bare cubic TaN(100), distorted, etch step CH3F(g) → CH3 (on 1 Ta) + F (on 1 Ta) (CH3F breaking its C-F bond), 1.54 nm² cell; transition-state theory on RPBE//r2SCAN+rVV10 (remark: not checked against measurements; its electronic state is in doubt; the ideal slab's distortion is peculiar to this cell); log10 of the pseudo-first-order rate constant in s⁻¹ per free site, from the gas at 1 Torr and 25 °C -11.0; log10 of the pseudo-first-order rate constant in s⁻¹ per free site, from the gas at 1 Torr and 250 °C -5.0; log10 of the pseudo-first-order rate constant in s⁻¹ per free site, from the gas at 1 Torr and 600 °C -1.5
H-covered Ge(100)-(2×1) at 1 ML (one H per dimer atom), reaction Ge-H* + Si2Cl6 → Ge-Cl* + SiH(SiCl3)Cl2 (ligand's swap with surface hydrogen; SiCl3 = trichlorosilyl), A = 1.28 nm² per surface cell; transition-state theory on rev-vdW-DF2//r2SCAN+rVV10 (remark: not checked against measurements); lg(r/s⁻¹) per free surface site, gas → TS, 1 Torr, 100 °C -10.3; lg(r/s⁻¹) per free surface site, gas → TS, 1 Torr, 200 °C -8.1; lg(r/s⁻¹) per free surface site, gas → TS, 1 Torr, 300 °C -6.6; lg(r/s⁻¹) per free surface site, gas → TS, 1 Torr, 400 °C -5.5; log10(k/s⁻¹) from the adsorbed state at 100 °C -2.9; log10(k/s⁻¹) from the adsorbed state at 200 °C 0.4
α-cristobalite SiO2(101) with 4.9 single silanols per nm², reaction O-H* + AlH3(NMe3) → O-AlH2(NMe3)* + H2 (first ligand exchange), 1.63 nm² cell; transition-state theory on HSE06-D3(BJ)//r2SCAN+rVV10 with a ωB97M-V cluster correction (remark: r2SCAN+rVV10 missed its lab check on barriers; this method's largest rise lies between other states); log_10 r for barrier crossing from the gas phase (r in s⁻¹ per unoccupied site, p = 1 Torr, T = 100 °C) 4.3; log_10 r for barrier crossing from the gas phase (r in s⁻¹ per unoccupied site, p = 1 Torr, T = 200 °C) 3.4; log_10 r for barrier crossing from the gas phase (r in s⁻¹ per unoccupied site, p = 1 Torr, T = 300 °C) 2.9; log_10 r for barrier crossing from the gas phase (r in s⁻¹ per unoccupied site, p = 1 Torr, T = 400 °C) 2.5; log10(k/s⁻¹) from the adsorbed state at 100 °C 6.6; log10(k/s⁻¹) from the adsorbed state at 200 °C 7.7
amorphous InGaZnO4 with 6.9 OH per nm², reaction OH* + EtOH → OEt* + H2O (surface group's replacement), 1.16 nm² cell; transition-state theory on r2SCAN+rVV10 (remark: not checked against measurements; one patch of a glass that a learned potential made; the barrier may be largely the molecule's release from another site; the products lie above the transition state); log_10 r for barrier crossing from the gas phase (r in s⁻¹ per unoccupied site, p = 1 Torr, T = 300 °C) 4.2; log_10 r for barrier crossing from the gas phase (r in s⁻¹ per unoccupied site, p = 1 Torr, T = 400 °C) 3.6; log10(k/s⁻¹) from the adsorbed state at 100 °C 4.3; log10(k/s⁻¹) from the adsorbed state at 200 °C 6.1; log10(k/s⁻¹) from the adsorbed state at 300 °C 7.3; log10(k/s⁻¹) from the adsorbed state at 400 °C 8.1
clean AlN(10-10), reaction NH2N(CH3)2(g) → NH2* + N(CH3)2* (dissociative adsorption; NH2 goes to the N atom and N(CH3)2 to the Al atom) at two top atoms that face each other across a trough (bare Al and bare N), 1.23 nm² cell; transition-state theory on rev-vdW-DF2//r2SCAN+rVV10 (remark: r2SCAN+rVV10 missed its lab check on barriers); log_10 r for barrier crossing from the gas phase (r in s⁻¹ per unoccupied site, p = 1 Torr, T = 1100 °C) 2.5; log_10 r for barrier crossing from the gas phase (r in s⁻¹ per unoccupied site, p = 1 Torr, T = 1350 °C) 2.5; log_10 r for barrier crossing from the gas phase (r in s⁻¹ per unoccupied site, p = 1 Torr, T = 1600 °C) 2.5; log10(k/s⁻¹) from the adsorbed state at 1100 °C 6.4; log10(k/s⁻¹) from the adsorbed state at 1350 °C 7.8; log10(k/s⁻¹) from the adsorbed state at 1600 °C 8.7
hydroxylated bixbyite In2O3(111) surface with a bridging OH density of 3.4 nm⁻², reaction O-GaCl2* + H2O → O-GaCl(OH)* + HCl (co-reactant's ligand exchange; following O-H* + GaCl3 → O-GaCl2* + HCl; the grafted Ga is bonded to one O and one OH of the surface), A = 1.78 nm² per surface cell; transition-state theory on r2SCAN+rVV10 (remark: this method missed its lab check on barriers; a lower path may exist; the barrier may be largely the molecule's release from another site; the products lie above the transition state); lg(r/s⁻¹) per free surface site, gas → TS, 1 Torr, 300 °C 0.7; lg(r/s⁻¹) per free surface site, gas → TS, 1 Torr, 400 °C 1.1; log10(k/s⁻¹) from the adsorbed state at 100 °C -4.0; log10(k/s⁻¹) from the adsorbed state at 200 °C -0.2; log10(k/s⁻¹) from the adsorbed state at 300 °C 2.3; log10(k/s⁻¹) from the adsorbed state at 400 °C 4.1
clean cation-polar (A) InP(111)-2×2 surface, reaction Zn(CH3)2(g) → ZnCH3* + CH3* (dissociative adsorption; ZnCH3 goes to the P atom and CH3 to the In atom) at two bonded surface atoms (bare In and bare P), A = 1.80 nm² per surface cell; transition-state theory on rev-vdW-DF2//r2SCAN+rVV10 (remark: r2SCAN+rVV10 missed its lab check on barriers); lg(r/s⁻¹) per free surface site, gas → TS, 1 Torr, 400 °C 2.4; lg(r/s⁻¹) per free surface site, gas → TS, 1 Torr, 550 °C 2.3; lg(r/s⁻¹) per free surface site, gas → TS, 1 Torr, 700 °C 2.2; log10(k/s⁻¹) from the adsorbed state at 400 °C 10.7; log10(k/s⁻¹) from the adsorbed state at 550 °C 11.0; log10(k/s⁻¹) from the adsorbed state at 700 °C 11.1
clean (001) surface of GaAs in the β2(2×4) structure, reaction Sb(CH3)3(g) → Sb(CH3)2* + CH3* (dissociative adsorption) at the two atoms of one dimer (bare As and bare As), top dimer, 2.55 nm² surface cell; transition-state theory on rev-vdW-DF2//r2SCAN+rVV10 (remark: r2SCAN+rVV10 missed its lab check on barriers; a higher saddle may lie on the way); lg(r/s⁻¹) per free surface site, gas → TS, 1 Torr, 400 °C -12.3; lg(r/s⁻¹) per free surface site, gas → TS, 1 Torr, 550 °C -9.8; lg(r/s⁻¹) per free surface site, gas → TS, 1 Torr, 700 °C -8.0
(000-1)-oriented 4H-SiC in which every outermost carbon atom carries one hydrogen atom, etch step (*Si)3CH + NF2(g) → (*Si)3C• + NHF2(g) (NF2• taking H), simulation cell of 0.98 nm²; transition-state theory on r2SCAN+rVV10 (remark: this method missed its lab check on barriers; on the hexagonally stacked one of this polytype's two terraces; semilocal DFT tends to lower or remove radicals' barriers; the products lie above the transition state); common logarithm of the rate in s⁻¹ per empty site for crossing the barrier from the gas at 1 Torr and 25 °C -7.8; common logarithm of the rate in s⁻¹ per empty site for crossing the barrier from the gas at 1 Torr and 250 °C -3.3; common logarithm of the rate in s⁻¹ per empty site for crossing the barrier from the gas at 1 Torr and 600 °C -0.7; log10(k/s⁻¹) for barrier crossing from the adsorbed state at 25 °C -0.2; log10(k/s⁻¹) for barrier crossing from the adsorbed state at 250 °C 4.8
Si0.5Ge0.5(100)(2×1)-H with all dimer atoms singly H-terminated, reaction Si-H* + InMe3 → Si-InMe2* + CH4 (ligand exchange on a hydrogen-ended surface), A = 1.22 nm² per surface cell; transition-state theory on RPBE//r2SCAN+rVV10 (remark: not checked against measurements; one random arrangement of the alloy); lg(r/s⁻¹) per free surface site, gas → TS, 1 Torr, 100 °C -21.5; lg(r/s⁻¹) per free surface site, gas → TS, 1 Torr, 200 °C -17.0; lg(r/s⁻¹) per free surface site, gas → TS, 1 Torr, 300 °C -14.0; lg(r/s⁻¹) per free surface site, gas → TS, 1 Torr, 400 °C -11.9
clean monoclinic HfO2(001) surface, etch step SF6(g) → 2 F (each on 2 Hf) + SF4 (on 1 O), with the surface's O-Hf formed, and Hf-O parted (SF6 breaking its S-F bond), surface area of 1.06 nm² per cell; transition-state theory on rev-vdW-DF2//r2SCAN+rVV10 (remark: not checked against measurements; the surface is metastable, as it has a lower form); log10 of the pseudo-first-order rate constant in s⁻¹ per free site, from the gas at 1 Torr and 25 °C -6.9; log10 of the pseudo-first-order rate constant in s⁻¹ per free site, from the gas at 1 Torr and 250 °C -2.4; log10 of the pseudo-first-order rate constant in s⁻¹ per free site, from the gas at 1 Torr and 600 °C 0.2; log10(k/s⁻¹) from the adsorbed state at 25 °C 0.5; log10(k/s⁻¹) from the adsorbed state at 250 °C 6.2
hydroxyl-terminated α-Al2O3(0001), 15.3 bridging OH per nm², reaction W(CO)6 → W(CO)5* + CO (neutral ligand's displacement), A = 1.37 nm² per surface cell; transition-state theory on rev-vdW-DF2//r2SCAN+rVV10 (remark: not checked against measurements; a lower path may exist); lg(r/s⁻¹) per free surface site, gas → TS, 1 Torr, 100 °C -16.9; lg(r/s⁻¹) per free surface site, gas → TS, 1 Torr, 200 °C -13.1; lg(r/s⁻¹) per free surface site, gas → TS, 1 Torr, 300 °C -10.6; lg(r/s⁻¹) per free surface site, gas → TS, 1 Torr, 400 °C -8.8; log10(k/s⁻¹) from the adsorbed state at 100 °C -9.0; log10(k/s⁻¹) from the adsorbed state at 200 °C -4.3
otherwise adsorbate-free InSb(110) surface, reaction AsH3(g) + Cl* → AsH2* + HCl(g) (exchange with a surface group; the molecule's H atom bonds to the surface group's Cl atom, and the rest of the molecule stays on the surface) at a surface In atom, Sb-H at a neighbouring site, 1.80 nm² periodic surface cell; transition-state theory on r2SCAN+rVV10 (remark: not checked against measurements; a higher saddle may lie on the way; the barrier may be largely the molecule's release from another site); lg(r/s⁻¹) per free surface site, gas → TS, 1 Torr, 300 °C -7.8; lg(r/s⁻¹) per free surface site, gas → TS, 1 Torr, 400 °C -6.2; lg(r/s⁻¹) per free surface site, gas → TS, 1 Torr, 500 °C -5.0; log10(k/s⁻¹) from the adsorbed state at 300 °C -3.1; log10(k/s⁻¹) from the adsorbed state at 400 °C -0.7; log10(k/s⁻¹) from the adsorbed state at 500 °C 1.1
Si(110), with one H on each top Si atom, etch step (*Si)(*SiH)2Si(CH3) + HF(g) → (*Si)(*SiH)SiF(CH3) + *SiH2 (HF breaking the Si-Si chain bond), 1.25 nm² cell; transition-state theory on rev-vdW-DF2//r2SCAN+rVV10 (remark: r2SCAN+rVV10 missed its lab check on barriers); common logarithm of the rate in s⁻¹ per empty site for crossing the barrier from the gas at 1 Torr and 25 °C -26.1; common logarithm of the rate in s⁻¹ per empty site for crossing the barrier from the gas at 1 Torr and 250 °C -13.9; common logarithm of the rate in s⁻¹ per empty site for crossing the barrier from the gas at 1 Torr and 600 °C -7.3; log10(k/s⁻¹) for barrier crossing from the adsorbed state at 25 °C -19.4
(10-10) surface of β-Si3N4 terminated by NH2 (4.5 nm⁻²) and NH (4.5 nm⁻²), etch step (*N)SiF3 + H2O(g) → *NH + SiF3(OH)(g) (H2O breaking the last Si-N back bond; once the site has reacted with 2 HF; the site also has a dative bond to *NH2), simulation cell of 1.32 nm²; transition-state theory on r2SCAN+rVV10 (remark: this method missed its lab check on barriers; a higher saddle may lie on the way); common logarithm of the rate in s⁻¹ per empty site for crossing the barrier from the gas at 1 Torr and 25 °C -0.5; common logarithm of the rate in s⁻¹ per empty site for crossing the barrier from the gas at 1 Torr and 250 °C 0.4; common logarithm of the rate in s⁻¹ per empty site for crossing the barrier from the gas at 1 Torr and 600 °C 0.9; log10(k/s⁻¹) for barrier crossing from the adsorbed state at 25 °C -0.3; log10(k/s⁻¹) for barrier crossing from the adsorbed state at 250 °C 4.8; log10(k/s⁻¹) for barrier crossing from the adsorbed state at 600 °C 7.5
clean In0.5Ga0.5As(110) surface, etch step *AsH + HCl(g) → Cl (on 1 In) + *AsH-H (HCl splitting its H-Cl bond; once the site has reacted with 1 HCl), simulation cell of 1.46 nm²; transition-state theory on RPBE//r2SCAN+rVV10 (remark: not checked against measurements; a barrierless path may exist; the alloy is an ordered stand-in); common logarithm of the rate in s⁻¹ per empty site for crossing the barrier from the gas at 1 Torr and 250 °C -2.8; common logarithm of the rate in s⁻¹ per empty site for crossing the barrier from the gas at 1 Torr and 600 °C -0.4; log10(k/s⁻¹) for barrier crossing from the adsorbed state at 25 °C -0.4; log10(k/s⁻¹) for barrier crossing from the adsorbed state at 250 °C 5.4
clean (110) face of AlSb, reaction PH3(g) → PH2* + H* (dissociative adsorption; PH2 goes to the Al atom and H to the Sb atom) at two bonded surface atoms (bare Al and bare Sb), A = 1.61 nm² per surface cell; transition-state theory on r2SCAN+rVV10 (remark: this method missed its lab check on barriers); lg(r/s⁻¹) per free surface site, gas → TS, 1 Torr, 400 °C 0.0; lg(r/s⁻¹) per free surface site, gas → TS, 1 Torr, 550 °C 0.6; lg(r/s⁻¹) per free surface site, gas → TS, 1 Torr, 700 °C 1.0; log10(k/s⁻¹) from the adsorbed state at 400 °C 3.4; log10(k/s⁻¹) from the adsorbed state at 550 °C 5.1; log10(k/s⁻¹) from the adsorbed state at 700 °C 6.3
clean monoclinic ZrO2(-111) surface, etch step NF3(g) → 2 F (each on 1 Zr) + F (on 2 Zr) + N (on 1 O), which forms NO, with the surface's Zr-O and Zr-O parted, where the NO is held as a cation (NF3 breaking its N-F bond), surface area of 1.33 nm² per cell; transition-state theory on RPBE//r2SCAN+rVV10 (remark: not checked against measurements); log10 of the pseudo-first-order rate constant in s⁻¹ per free site, from the gas at 1 Torr and 25 °C -7.8; log10 of the pseudo-first-order rate constant in s⁻¹ per free site, from the gas at 1 Torr and 250 °C -3.8; log10 of the pseudo-first-order rate constant in s⁻¹ per free site, from the gas at 1 Torr and 600 °C -1.4
H-terminated Ge(001)-(2×1), reaction Si3H8(g) + H* → Si2H5* + SiH4(g) (exchange with a surface group; the molecule's Si atom gives one of its own H atoms to the leaving group, and takes the surface's) at a surface Sn atom next to Ge, A = 2.56 nm² per surface cell; transition-state theory on RPBE//r2SCAN+rVV10 (remark: not checked against measurements; a lower path may exist); lg(r/s⁻¹) per free surface site, gas → TS, 1 Torr, 300 °C -16.7; lg(r/s⁻¹) per free surface site, gas → TS, 1 Torr, 400 °C -14.0; lg(r/s⁻¹) per free surface site, gas → TS, 1 Torr, 500 °C -11.9
CdF2(111), ligand transfer F* + SiHCl(CH3)2 → Cl* + SiHF(CH3)2, which hands Cl to a top Cd atom (originally bonded to 7 F), 1.50 nm² cell; transition-state theory on HSE06-D3(BJ)//r2SCAN+rVV10 (remark: r2SCAN+rVV10 missed its lab check on barriers); log10 of the pseudo-first-order rate constant in s⁻¹ per free site, from the gas at 1 Torr and 150 °C 3.9; log10 of the pseudo-first-order rate constant in s⁻¹ per free site, from the gas at 1 Torr and 250 °C 3.3; log10 of the pseudo-first-order rate constant in s⁻¹ per free site, from the gas at 1 Torr and 350 °C 3.0; log10(k/s⁻¹) from the adsorbed state at 150 °C 9.4; log10(k/s⁻¹) from the adsorbed state at 250 °C 9.9; log10(k/s⁻¹) from the adsorbed state at 350 °C 10.2